First-principles data

## polar orthorhombic HfO₂ (space group Pca2_1) with 12.5% of the cations replaced by Sc and 6.25% by Mo, cell and ions relaxed to zero stress, single Hf₂₆Sc₄Mo₂O₆₄ SQS cell, single-domain state, 1 along the long axis, 3 along P measured from the fluorite phase
r2SCAN+rVV10 results
remark: not checked against measurements
elastic constant C44: 90 GPa
elastic constant C55: 82 GPa
elastic constant C66: 122 GPa

## C [Fd-3m], Mo on C's site, charge +1, spin 1/2, about C2v symmetry, nucleus: C with 4 C at 1.52 to 1.55 Å, 3.97 Å from the atom with the most spin, mean of 4 alike
DD-PBE0 on HSE06 geometries results
isotropic ¹³C hyperfine coupling a: 1.62 MHz
axial ¹³C hyperfine coupling b (A∥ = a + 2b): 0.50 MHz
net spin on the atom (in its Voronoi cell): 0.002 electrons

## H interstitial close to the Si(001)/HfO₂ interface, a-HfO₂, 0.6 Å from interface 2 (bottom Si(001) face against HfO₂), 1 O neighbours for q = +1, 1 Si neighbours for q = -1
HSE06 results
remark: one site in one model; one charge is only metastable; this method missed its lab check
transition level above valence band of Si (+1/0): 1.69 eV
transition level below conduction band of Si (+1/0): -0.57 eV
transition level above valence band of amorphous HfO2 (+1/0): 4.54 eV
transition level below conduction band of amorphous HfO2 (+1/0): 1.01 eV
transition level above valence band of Si (0/-1): -0.08 eV
transition level below conduction band of Si (0/-1): 1.21 eV

## 3C-SiC [F-43m, No. 216], Mo dopant on a Si site, 3C polytype, charge 0, spin 1, about Td symmetry, nucleus: C with 4 Si at 1.88 to 1.89 Å, 4.78 Å from the atom with the most spin, mean of 12 alike
PBEsol on HSE06 geometries results
isotropic ¹³C hyperfine coupling a: 2.93 MHz
axial ¹³C hyperfine coupling b (A∥ = a + 2b): 0.27 MHz
net spin on the atom (in its Voronoi cell): 0.004 electrons

## NH2 adsorbed on fluorinated α-Al2O3(0001), with 5.1 terminal F and 5.1 bridging F per nm², coverage 0.73 per nm², intact
rev-vdW-DF2//r2SCAN+rVV10 results
remark: not checked against measurements
adsorption energy (negative if bound): -1.39 eV

## monoclinic ZrO2 [P21/c], Cl on O's site next to Sc on Zr's site, charge +2, on the O site with 3 Zr at 2.05 to 2.16 Å, atom: Sc with 6 O at 2.00 to 2.34 Å and 1 Cl at 2.45 Å, part of the defect
r2SCAN ΔSCF results
remark: such values missed their lab check, which had only other elements
core-level Sc 2p binding-energy shift (relative to Sc on Zr's site at charge -1): 0.55 eV
initial-state part of the Sc 2p shift (relative to Sc on Zr's site at charge -1): 0.60 eV
final-state (screening) part of the Sc 2p shift (relative to Sc on Zr's site at charge -1): -0.05 eV

## gaseous Cu(hfac)2, name: bis(hexafluoroacetylacetonato)copper
G0W0@ωB97X-D3(BJ)//ωB97X-D3(BJ) results
remark: not checked against measurements
binding energy of occupied level 1 (counted from the highest, with levels of like energy grouped): 10.1 eV
binding energy of occupied level 2 (counted from the highest, with levels of like energy grouped): 10.5 eV
binding energy of occupied level 3 (counted from the highest, with levels of like energy grouped): 10.5 eV
binding energy of occupied level 4 (counted from the highest, with levels of like energy grouped): 11.4 eV
binding energy of occupied level 5 (counted from the highest, with levels of like energy grouped): 11.7 eV
binding energy of occupied level 6 (counted from the highest, with levels of like energy grouped): 12.0 eV

## wurtzite GaN [P6₃mc, No. 186], Fe–Sc defect pair (Fe_Ga–Sc_Ga), charge 0, spin 5/2, about C1 symmetry, nucleus: Ga with 4 N at 1.94 to 1.95 Å, 3.16 Å from the atom with the most spin, mean of 2 alike
r2SCAN on HSE06 geometries results
remark: the isotropic part lacks core polarization; in a test radical the isotropic part was over 25% off the all-electron value
isotropic ⁶⁹Ga hyperfine coupling a: 7.51 MHz
axial ⁶⁹Ga hyperfine coupling b (A∥ = a + 2b): 0.99 MHz

## zinc-blende ZnSe [F-43m], Au on Zn's site, in its lowest form at each charge
HSE06 results
remark: not checked against measurements
transition level above valence band (+1/0): 0.12 eV
pressure coefficient of the transition level's height above the valence band (+1/0): -14 meV/GPa
pressure coefficient of the transition level's depth below the conduction band (+1/0): 86 meV/GPa

## a-In-Zn-O (cation ratio In:Zn = 1:3), O atom (bonded to 1 In and 3 Zn at 1.93 to 2.25 Å), defect-free, melt-quenched sample 7
HSE06 on r2SCAN geometries results
remark: such values missed their lab check; a learned potential made the glass
quadrupole coupling C_Q of ¹⁷O: -0.77 MHz

## quartz (SiO₂) [P3₂21, No. 154], Ge–Zr defect pair (Ge_Si–Zr_Si), charge -1, spin 1/2, about C1 symmetry, nucleus: Ge with 4 O at 1.80 to 1.95 Å, part of the defect and with the most spin
PBEsol on HSE06 geometries results
remark: a lower, rearranged state exists; the isotropic part lacks core polarization
isotropic ⁷³Ge hyperfine coupling a: -741 MHz
axial ⁷³Ge hyperfine coupling b (A∥ = a + 2b): -14.4 MHz

## Si0.5Ge0.5(100)-(2×1), with one H on each dimer atom, after adsorbing 3.3 HCl per nm², 1.23 nm² cell
HSE06//r2SCAN+rVV10 results
remark: a rebuilt layer, which a real surface needn't reach; one random arrangement of the alloy; r2SCAN+rVV10 missed its lab check on level shifts
shift of the vacuum level from the unmodified surface (against the potential deep in the slab): 0.48 eV

## dissociation step O₂(a) → 2 O(a) over Ru(0001) with an adlayer of 5.9 CO per nm², slab cell with a surface area of 1.02 nm²
RPBE//rev-vdW-DF2 results
remark: any barrier to entering the layer is left out; no saddle, as the path falls straight to the products
energy of the proposed path's top relative to the gas-phase reactant: -1.21 eV

## transition state for conversion of Ta(CH₃O)₅ and HI into Ta(CH₃O)₄I and CH₃OH by homogeneous vapor-phase protonolysis, on the S = 0 spin surface
ωB97X-D3(BJ) results
H-O distance (forming bond): 1.60 Å
H-O Mayer bond order (forming bond): 0.12

## layered hexagonal (held flat) GaN with Sb on 16.7% of the cation sites, stress-free, one quasi-random Ga40Sb8N48 cell
r2SCAN results
remark: not checked against measurements
energy relative to the wurtzite phase: 373.0 meV per formula unit

## Si3Ge (P-4m2) with As on 1.04% of the Si sites (3.8×10²⁰ cm⁻³), ordered alloy, periodic array of neutral dopants, site beside 2 Si and 2 Ge, at the undoped r2SCAN lattice, site symmetry mm2
r2SCAN results
remark: not checked against measurements; another form is close in energy, and other methods may prefer it; rough, as the carriers share unlike valleys
mean linear lattice strain if the cell were freed: 0.009 %
lattice strain along c if the cell were freed: 0.083 %
lattice strain perpendicular to c if the cell were freed: -0.029 %
linear lattice strain per dopant density: 0.23 Å³
calculated change in the band gap from the dopants' lattice strain alone: -0.005 eV

## Al₃Hf [I4/mmm, No. 139], free-standing (101) nanofilm (thickness 0.45 nm), Al3Ti-type (D022), 5 atomic planes, Al termination on both sides, truncated 0.90 Å above the next Al layer
r2SCAN results
density of states at the Fermi level: 0.497 states/(eV atom)

## amorphous oxide with a metal composition of In:Ga:Zn = 2:1:3, Zn atom (bonded to 4 O; 3.93 Å from the defect) at an O vacancy holding one H (charge +1; as H on metal; the missing O was bonded to 2 In, 1 Ga and 1 Zn; nearest metals Ga at 1.7 Å, In at 2.2 Å, In at 2.5 Å, Zn at 2.5 Å and Ga at 3.2 Å)
HSE06 on r2SCAN geometries results
remark: such values missed their lab check; a learned potential made the glass
quadrupole coupling C_Q of ⁶⁷Zn: -21.3 MHz

## bare β-Ga₂O₃ (010) surface, surface Ga atom (bonded to 3 O, and to O of the adsorbate; level with the adsorbate-free surface's top heavy atom; one of 2 alike) beside reacted H2O2 (split into O2 (on Ga) and 2 × H (on O)), areal coverage of 0.73 per square nanometer
r2SCAN+rVV10 results
remark: the surface is metastable, as it has a lower form; other products may be lower
shortest bond length Ga-O: 1.84 Å
longest bond length Ga-O: 1.88 Å
bond length Ga-O (to the adsorbate): 1.87 Å

## 2H-phase MoS₂ (P63/mmc) with 4.17% Re-for-Mo substitution (dopant concentration 7.7×10²⁰ cm⁻³), bulk layered material, ordered neutral dopants, lattice constants fixed at pristine r2SCAN+rVV10 values, SOC neglected
LAK on r2SCAN+rVV10 geometries results
remark: the same calculation in HSE06 missed its lab check
calculated change in the band gap on doping (between the host-like band edges): -0.005 eV

## CuAu-ordered GaAlAs2 [P-4m2], Rh on Al's site, an ordered alloy, with the pure elements as reservoirs
rev-vdW-DF2 with HSE06 band edges results
remark: not checked against measurements
formation energy with Fermi level in mid gap: 2.33 eV
most stable charge with Fermi level in mid gap: 0.00 e

## a bilayer of MoSSe (Se-Mo-S from the bottom) on MoSSe (S-Mo-Se from the bottom) in AbA AbA stacking, under a vertical pressure of 8 GPa, sites lettered from the bottom, anions in capitals
optB86b-vdW results
remark: not checked against measurements; sensitive to the choice of valence shells
energy (enthalpy) relative to AbA BcB stacking: 319.26 meV per unit cell
interlayer spacing between the facing atomic planes: 3.262 Å

## β-Si3N4 [P63/m], C on Si's site next to C on Si's site, net spin 1 μB at charge +1 and 0 μB at charge 0, in a metastable form at charge +1
r2SCAN results
remark: the pair isn't bound at some charges; this method missed its lab check
transition level above valence band (+1/0): 0.14 eV
transition level below conduction band (+1/0): 4.85 eV

## TiN(111) with a mixed O/OH termination (O:OH = 2:1) filling all sites of the next N layer, F atom (in C4HF5, which has no bond to the surface; bonded to C; F-C 1.34 Å) of reacted hexafluorobutadiene (split into C4HF5 (with H from the slab, with no bond to the surface) and HF (with H from the slab, with no bond to the surface)), areal coverage of 1.08 per square nanometer
r2SCAN ΔSCF on r2SCAN+rVV10 geometries results
remark: not checked against measurements; an idealized termination; other products may be lower
initial-state part of the F 1s shift (relative to F bonded to C in gaseous C4F6, F-C 1.35 Å, after adding the adsorbate-free surface's work function): -2.08 eV